Computed values

HSE06//r2SCAN+rVV10 run on rearranged form of fluorinated rutile TiO2(110), with terminal F and bridging F, after replacing 3.5 O per nm² by 2 F each, reaction O(surface) + F2(g) → 2 F(surface) + 1/2 O2(g), 1.15 nm² cell (remark: not checked against measurements; a rebuilt layer, which a real surface needn't reach; sensitive to the slab's thickness) finished: average ΔE of reaction over the coverage range from zero to the present coverage = -4.01 eV
r2SCAN with HSE06 band edges + a hydrogenic model with r2SCAN's band mass run on periclase (MgO), aluminum interstitial, in the growth that favours it most, with chemical potentials relative to the elements of 0 eV for Al (remark: a lower state may be missing; not checked against measurements) finished: formation energy at the VBM for charge state 0 = 11.72 eV
r2SCAN+rVV10//rev-vdW-DF2 run on the reaction 74/7 Ni2Si(s) + Ni(tmeda)Cl2(g) → 5/7 Ni31Si12(s) + 1/2 Si3N4(s) + 2 C(s) + 1/2 SiCl4(g) + 4 CH4(g), tmeda: tetramethylethylenediamine (remark: this method missed its lab check, putting depositions too far uphill) finished: ΔE_elec of reaction = -4.49 eV, ΔG_rxn (200 °C, each gas at 1 bar) = -7.23 eV, ΔG_rxn (300 °C, each gas at 1 bar) = -7.71 eV, ΔG_rxn (400 °C, each gas at 1 bar) = -8.18 eV
rev-vdW-DF2 run on the reaction CHCO* → CHC* + O* on W(110) (remark: this method missed its lab check) finished: activation barrier relative to the adsorbed reactant = 0.77 eV
PBEsol run on H-terminated Si(110) (apart from the reaction site), band of the bend of SiH bonded to three Si (6 modes per cell) at the reacting site before the step SiHCl3(g) → SiHCl2* + Cl* (at two bonded surface atoms (bare Si and bare Si)), 1.3 nm² cell finished: intensity-weighted mean harmonic frequency = 585 cm^-1
HSE06-D3(BJ)//r2SCAN+rVV10 run on Si₀.₂₅Ge₀.₇₅ (001) 2x1, clean, fully strained to Si, in-plane strain −3.0%, reaction AsH3(g) → AsH2* + H* (dissociative adsorption) at the two atoms of one dimer (bare Si and bare Si), 2.36 nm² cell (remark: r2SCAN+rVV10 missed its lab check on barriers; one random arrangement of the alloy) finished: barrier height referenced to the adsorbed state = 0.66 eV, energy of the transition state above the separated reactants = -0.46 eV, barrier for the reverse reaction = 2.05 eV
LAK on r2SCAN geometries run on a-InGaZnO (In:Ga:Zn = 2:1:1), O atom (bonded to 2 In, 1 Ga and 1 Zn; 3.42 Å from the defect) at an O vacancy holding one H (charge -1; as H on metal; the missing O was bonded to 2 In and 2 Zn; nearest metals Zn at 1.5 Å, In at 2.1 Å, In at 2.2 Å, Zn at 2.4 Å and In at 3.4 Å) (remark: such values missed their lab check; a learned potential made the glass; it may ionize in a larger cell; metals trap two of the electrons, and in HSE06 such forms are almost never as stable as charge +1) finished: ¹⁷O C_Q = -3.64 MHz
ωB97M-V//ωB97X-D3(BJ) run on the gas-phase dissociation MoOCl2⁻ → MoCl2 + O⁻ (remark: not checked against measurements; unsure, as CCSD(T) disagrees) finished: energy change on dissociation at 0 K = 7.26 eV
B2GP-PLYP-D3(BJ)//ωB97X-D3(BJ) run on gas-phase bond fission of HCOF yielding CHF + O (remark: not checked against measurements) finished: bond dissociation energy at 0 K = 8.00 eV
HSE06 (relaxed in HSE06) run on Cl on O's site in amorphous InGaZnO4 of low density (5.53 g/cm³), at an O site originally bonded to Ga at 1.87 Å, In at 2.11 Å, In at 2.24 Å, In at 2.42 Å, Fermi level at the conduction band minimum, against ½Cl2 and ½O2 (remark: a learned potential made the glass; not checked against measurements; one site in one model) finished: defect formation energy, q = -1 = 3.54 eV
r2SCAN-D4/SMD//B3LYP-D4 run on aqueous cleavage of the B-O bond of B(OH)2-OSi(OH)3 (a cluster model of borosilicate glass) by HF with HCl, 3 further explicit waters, etchant at 1 mol/L, its parts already together, associative path (remark: this method missed its lab check; the change with temperature is unreliable) finished: base-10 logarithm of the per-bond Eyring rate in s⁻¹ at 80 °C and a pre-associated etchant concentration of 1 mol L⁻¹ = 6.7
HISS + transition-state theory with a kT/h prefactor run on Si₀.₇₅Ge₀.₂₅(001)/SiO₂ interface with Si₀.₇₅Ge₀.₂₅ pseudomorphically strained to Si, Si dangling bond (backed by two Si and one Ge, a model of the Pb1 centre) near the interface, 1.0 Å into the Si0.75Ge0.25 from interface 1, total charge +1, reaction: Si-H + H in a bond of the channel → bare Si + H2 (remark: one path at one site in one model; the H2 is bound to the site; the reactants have a lower arrangement; the same calculation in HSE06 missed its lab check) finished: log10(k_forward [s⁻¹]), ZPE included, at 125 °C = 3.7, log10(k_forward [s⁻¹]), ZPE included, at 400 °C = 7.7